[PBEsol] VMoS3Te, 2D form, -2.4% in-plane biaxial strain: net moment = 0.00 μB per atom
[PET-OMat-S (machine-learned potential)] ordered Sn0.25Si0.75C in Amm2, no. 38, ε = +4.5% along [001], all other strain components zero: energy relative to the unstrained cell = 23.10 meV/atom, uniaxial stress, positive in tension = 13.67 GPa
[PBEsol] ordered Hf1.5Ti1.5N2O3 in Cm, no. 8, ε_biax = +1.2% in the (001) plane: volume = 12.7 Å³ per atom
[SevenNet-0 (machine-learned potential)] HgZnSe2 in P3m1: elastic constant C44 = 12.56 GPa, Poisson's ratio (Hill average) = 0.362, longitudinal speed of sound in a polycrystal = 3.184 km/s, transverse speed of sound in a polycrystal = 1.480 km/s, elastic Debye temperature = 165.1 K
[PET-OMat-S (machine-learned potential)] Ga2NP in P3m1, no. 156, uniaxially strained by +0.75% along [11-20]: volume = 16.2 Å³ per atom
[PBE] WSSe, 2D form, +1% in-plane biaxial strain (remark: doubtful): electron affinity = 3.54 eV
[HSE06] Hf4Zn3SnO12 in Im-3, no. 204: theoretical band gap = 4.79 eV
[PBEsol] In2Ga3P5 in R3m, at 2 GPa (remark: without LO-TO splitting): top optical phonon = 384 cm⁻¹